Formula	Space group	Case	Method	Remark	Result
non-crystalline In$_{2}$O$_{3}$	-	In atom (bonded to 5 O; 3.80 Å from the defect) at an O vacancy holding one H (charge +1; as H on metal; the missing O was bonded to 4 In; nearest metals In at 2.3 Å, In at 2.4 Å, In at 2.5 Å, In at 2.5 Å and In at 3.0 Å)	HSE06 on r2SCAN geometries	such values missed their lab check, which had only other elements; a learned potential made the glass	quadrupole coupling C_Q of ¹¹⁵In 197 MHz
interstitial Ru in amorphous SrTiO$_{3}$	-	total cell charge 0, mean over cells of the lowest-energy site	r²SCAN	a learned potential made the glass	Bader charge of Ru 0.46 e; net spin moment 0.0 μB
hydrogenated amorphous silicon carbonitride (a-SiCN:H, 21 at.% H, Si$_{46}$N$_{32}$C$_{26}$H$_{28}$ cell)	-	reaction Si-N + HCl → Si-Cl + H-N of one molecule with one Si-N bond, for one 1.79 Å Si–N linkage singled out for a low-lying reaction product, its attacked Si joined to 1 H and 3 N and its outgoing N bridging 3 Si at 89° and 120° to the linkage	r2SCAN+rVV10	barely checked against measurements; the glass is a bond-switching model; this glass's gap and easiest reactions may be those of defects; probably about 0.2 eV too low, to judge by coupled cluster on molecules; the highest of 2 saddles	transition-state energy (relative to the free gas and the empty glass) 0.69 eV; activation barrier (from the molecule's lowest state beside the bond) 1.27 eV
otherwise H-covered AlN(0001)	-	reaction SiH2Cl2(g) + NH2* → NH(SiH2Cl)* + HCl(g) (exchange with a surface group; the molecule's Si atom gives one of its own H atoms to the leaving group, and takes the surface's) at a surface Al atom, H on three top atoms in four, a neighbouring Al bears H, 1.00 nm² cell	r2SCAN+rVV10	the surface rearranged as it relaxed	length of the new Si-N bond in the product 1.67 Å; length of the new Si-H bond in the product 1.47 Å
monoclinic Ga$_{2}$O$_{3}$	-	Be–S complex (Be$_\text{Ga}$–S$_\text{O}$), charge +1, at a 4-fold site of Ga and a 3-fold site of O, C1 symmetry, local vibrational mode: the only one	r²SCAN	may lie within the host's longitudinal optical band	share of the mode's kinetic energy (on the defect's Be) 0.61; share of the mode's kinetic energy (on an O 1.60 Å from the defect's Be) 0.17; share of the mode's kinetic energy (on an O 1.61 Å from the defect's Be) 0.08
TaSi2	P6222	N trapped at a vacancy of Si, N next to 1 Si and 2 Ta	RPBE on rescaled r2SCAN geometries	not checked against measurements	binding energy of interstitial N to the vacancy (positive if they attract, without zero-point energy) 1.18 eV; binding energy of interstitial N to the vacancy (positive if they attract, with zero-point energy from r2SCAN) 1.20 eV
tetragonal SrTiO$_{3}$	I4/mcm, tetragonal	Sr vacancy (V$_\text{Sr}$), total magnetic moment 1 μB for q = -1 and 0 μB for q = -2	HISS + one-dimensional multiphonon theory with HSE06 coupling	one charge is never the lowest (negative U); depends on the cell's size; may include a distortion of the host itself; such values missed their lab check badly, and real capture can be far faster	direct multiphonon capture cross-section at 300 K (electron capture at charge -1) 2.7e-22 cm²
bare NiAl(110)	-	ordered monolayer of the thiol C11H22S (R-SH → RS* + ½ H2, R = undec-10-enyl), 4.33 molecules per nm², 1 per cell	r2SCAN+rVV10 on rev-vdW-DF2 geometries	not checked against measurements	reaction energy per molecule (from the uncoated surface and the gas, negative if favourable) -2.01 eV; work function of the uncoated surface 4.90 eV
Hf(MeCp) adsorbed on Hf/N-terminated HfN(100)	-	-	rev-vdW-DF2	this method missed its lab check	formation energy (against Hf(s), CH4(g) and H2(g)) 5.67 eV
cubic Y$_{2}$O$_{3}$	-	F–H complex (F$_\text{O}$–H$_\text{i}$), charge -1, spin 1/2, about C1 symmetry, nucleus: Y with 5 O at 2.20 to 2.34 Å and 1 F at 2.35 Å, with the most spin	HSE	hardly checked against measurements for such a metal; the orbital term is left out, and may be large; the isotropic part lacks core polarization	principal ⁸⁹Y hyperfine value (smallest in size) -51.0 MHz; principal ⁸⁹Y hyperfine value (middle in size) -51.3 MHz; principal ⁸⁹Y hyperfine value (largest in size) -59.1 MHz
gaseous Hf(OB(OSiH3)2)Cl3	-	-	ωB97X-D3(BJ)	-	dipole moment 4.49 D
MoOCl(ads) → MoO(ads) + Cl(ads) on Mo$_{3}$Si(110) (Si termination, O precoverage 11.8 nm⁻²)	-	A = 1.35 nm²	optB88-vdW//rev-vdW-DF2	the same calculation in rev-vdW-DF2 missed its lab check on clean surfaces' barriers; the surface itself rearranges; the layer rearranges into a higher form than its reference, and a lower one may exist; the layer has a lower arrangement that the search missed; the barrier may be too high, as the path starts above the reactants' lowest state	activation barrier from the adsorbed reactant 1.66 eV
amorphous In-Zn-O with In:Zn = 1:3	-	Zn atom (with a share of the trapped electrons; neighbours O at 1.96, 2.01 and 2.01 Å; nearest metal Zn at 2.80 Å; 1.48 Å from the defect) at an O vacancy (charge 0; the missing O was bonded to 1 In and 3 Zn; nearest metals Zn at 1.5 Å, Zn at 1.5 Å, In at 2.1 Å, Zn at 2.5 Å and Zn at 3.0 Å)	HSE06 on r2SCAN geometries	such values missed their lab check; a learned potential made the glass; it may ionize in a larger cell; the sign means little, as η is near 1	quadrupole coupling C_Q of ⁶⁷Zn -9.5 MHz; field-gradient asymmetry η 0.87
gaseous POBr3	-	name: tribromooxophosphorus	G0W0@ωB97X-D3(BJ)//ωB97X-D3(BJ)	not checked against measurements	binding energy of occupied level 8 (counted from the highest, with levels of like energy grouped) 25.3 eV; binding energy of occupied level 9 (counted from the highest, with levels of like energy grouped) 26.5 eV; binding energy of occupied level 10 (counted from the highest, with levels of like energy grouped) 31.3 eV
encounter complex for gas-phase conversion of TaHCl$_{4}$ and BH$_{3}$ into TaH$_{2}$Cl$_{3}$ and BH$_{2}$Cl by ligand exchange	-	spin-zero state	ωB97X-D3(BJ)	-	Ta-Cl distance (bond that the reaction breaks) 2.30 Å; Ta-Cl Mayer bond order (bond that the reaction breaks) 1.20; B-H distance (bond that the reaction breaks) 1.26 Å; B-H Mayer bond order (bond that the reaction breaks) 0.61; Ta-H distance (bond that the reaction forms) 2.03 Å; Ta-H Mayer bond order (bond that the reaction forms) 0.32
amorphous In-Ga-O with In:Ga = 3:1	-	O atom (bonded to 3 In and 1 Ga at 2.07 to 2.39 Å), pristine structure from quench run 5	LAK on r2SCAN geometries	such values missed their lab check; a learned potential made the glass; the sign means little, as η is near 1	quadrupole coupling C_Q of ¹⁷O 1.04 MHz